Computed values

Task: estimate the DFT-PBE result for a 2D sheet of monoclinic ZrMoSe4 in Cm, no. 8 (2L).
Answer: density of states within about 0.2 eV of the Fermi energy 0.550 states/eV per atom

Q: What does HSE06@PBE give for a 2D sheet of trigonal ordered InSe0.5S0.5 in P3m1, no. 156 (4L) (remark: doubtful)?
A: The E_vac − E_VBM is 5.86 eV.

Q: What does DFT-PBE give for a manganese substitutional on nickel (Mn_Ni) (site 1 of 3) in rhombohedral FeNi6 in R-3m, no. 166 (with 16.7% manganese) (remark: doubtful)?
A: The density of states within about 0.4 eV of the Fermi energy is 1.482 states/eV per atom, the spin polarization near EF is -34.20 %, the total magnetization of the cell is 2.276 μ_B and the largest atomic spin magnetic moment is 1.819 μ_B.

Q: What does PBE+D3(BJ) give for a neutral Te vacancy (next to 3 Nb) in TaNbTe4 in P-6m2 (24-atom cell)?
A: The mean outward relaxation of the nearest neighbours around the defect is 0.254 Å and the largest displacement of a host atom is 0.443 Å.

Q: What does PET-OMat-S (machine-learned potential) give for rhombohedral CdHgSTe in R3m, no. 160?
A: The C44 is 7.28 GPa, the polycrystalline Poisson's ratio ν (Hill average) is 0.375, the polycrystalline longitudinal sound velocity is 2.881 km/s, the polycrystalline transverse sound velocity is 1.287 km/s and the elastic-constant Debye temperature TD is 136.8 K.

Task: estimate the DFT-PBEsol result for ScCoSi in Fmmm.
Answer: ΔEf -0.46 eV/atom

Task: estimate the DFT-PBEsol result for hcp Ru (10-10) in P6_3/mmc, no. 194 (9.3 Å slab).
Answer: mean nearest-neighbour (NN) spacing 2.592 Å, slab thickness between the outermost nuclei 7.524 Å and closest atom–atom distance 2.571 Å

Q: What does DFT (LDA) give for a 2D sheet of 1T-SnSSe (2L)?
A: The calculated minimum direct band gap is 1.051 eV.

Task: estimate the PBE+D3(BJ) result for a sheet of Bi3SbTe6 in Pm (1 layer).
Answer: calculated VBM–CBM gap 0.92 eV

Task: estimate the PET-OMat-S (machine-learned potential) result for tetragonal YFeNiSi2 (100) in I-4m2, no. 119 (3.8 Å slab).
Answer: specific surface energy 1.81 J/m²

Q: What does PBE+rVV10L give for a 2D sheet of trigonal TiSeTe in P3m1, no. 156 (1-layer-thick film)?
A: The calculated VBM–CBM gap is 0.00 eV.

Task: estimate the SevenNet-0 (machine-learned potential) result for a neutral copper-site vacancy (V_Cu) in hexagonal LaCu2 in P6/mmm, no. 191 (36-atom supercell, La-rich conditions).
Answer: formation enthalpy 0.32 eV

Q: What does revTPSS give for monoclinic Sn2GeCSi4O16 in C2, no. 5?
A: The me* is 0.68 m0.

In the lab, NbS2Cl2 (C2/m) shows a band gap of 1.89 eV (single crystal, 298 K, indirect, optical absorption).
Task: estimate the HSE06@PBE result for monoclinic NbS2Cl2 in C2/m, no. 12.
Answer: calculated VBM–CBM gap 2.16 eV

Task: estimate the DFT-PBE result for the (11-20) surface of ZrTaCN in R3m (4.8 Å film).
Answer: calculated VBM–CBM gap 0.00 eV

Task: estimate the MS2 result for orthorhombic Ga2AlP3 in Imm2, no. 44 (remark: doubtful: it includes the strain energy of another functional's geometry).
Answer: ΔEf -0.53 eV/atom

Q: What does DFT-r2SCAN give for a bismuth substitutional on germanium (Bi_Ge) (site 3 of 6) in rhombohedral ordered Sn0.1Ge0.6Si0.3 in R3m, no. 160 (on 1 of 18 sublattice sites)?
A: The substitution energy E_sub is 1.39 eV.

Task: estimate the MACE-MPA-0 (machine-learned potential) result for a cadmium substitutional on aluminum (Cd_Al) in rhombohedral Sc2In2AlN5 in R3m, no. 160 (on 1 of 4 sublattice sites).
Answer: substitution energy E_sub 3.65 eV

Q: What does DFT-PBE give for NbMoN2 in Pmm2?
A: The ΔEf is -0.73 eV/atom.

Task: estimate the DFT-r2SCAN result for the (110) surface of Nb2RuPt in P4/mmm (8.1 Å film).
Answer: density of states within about 0.2 eV of the Fermi energy 0.918 states/eV per atom

Q: What does optB88-vdW give for monoclinic Ti3Mo4 (110) in C2/m, no. 12 (4.2 Å slab)?
A: The calculated VBM–CBM gap is 0.00 eV.

Q: What does DFT-PBEsol give for a 2D sheet of SnSiS2Se2 (remark: doubtful)?
A: The E_vac − E_VBM is 5.91 eV.

Task: estimate the DFT (LDA) result for a gallium substitutional on zinc (Ga_Zn) in tetragonal Cu2ZnSnS4 in I-42m, no. 121 (on 1 of 4 sublattice sites) (remark: doubtful: it includes the strain energy of another functional's geometry).
Answer: substitution energy E_sub 0.65 eV

Q: What does DFT (LDA) give for a 2D sheet of β-ZrNBr (3L)?
A: The conduction band minimum below the vacuum level is 4.93 eV.

Q: What does PET-OMat-S (machine-learned potential) give for hexagonal PdNi in P-6m2, no. 187?
A: The ΔEf is 0.08 eV/atom.

Task: estimate the SevenNet-l3i5+D3(BJ) (machine-learned potential) result for cubic ReSTe in F-43m, no. 216.
Answer: ΔEf -0.46 eV/atom

Q: What does PET-OMAD-S+D3(BJ) (machine-learned potential) give for a lanthanum substitutional on yttrium (La_Y) in A-type Y2O3 in P-3m1, no. 164 (on 1 of 18 sublattice sites)?
A: The substitution energy E_sub is 2.72 eV.

Task: estimate the PBE+D3(BJ) result for a sheet of TiSnSSe3 in Pm (2 layers).
Answer: cleavage energy Ecl 0.40 J/m²

Task: estimate the MACE-MPA-0 (machine-learned potential) result for orthorhombic ZrPtSiGe in Pmm2, no. 25.
Answer: atomic volume 17.2 Å^3/atom

Task: estimate the HSE06@PBE result for the (110) surface of zinc-blende SnC in F-43m (8.9 Å film, hydrogen-capped).
Answer: calculated VBM–CBM gap 2.52 eV

Task: estimate the DFT-PBE result for orthorhombic Sc2Ta2GaAs (110) in F222, no. 22 (6.8 Å slab).
Answer: calculated VBM–CBM gap 0.00 eV

Q: What does SevenNet-l3i5 (machine-learned potential) give for trigonal AlGaI6O18 in P3, no. 143?
A: The ΔEf is -0.74 eV/atom.